- wurtzite GaN (space group P63mc), Li on Ga's site next to Sn on Ga's site, charge -1, Cs symmetry: RPBE at r2SCAN's lattice ⟨d(Li–N)⟩ over 4 N neighbors of the defect Li 1.989 Å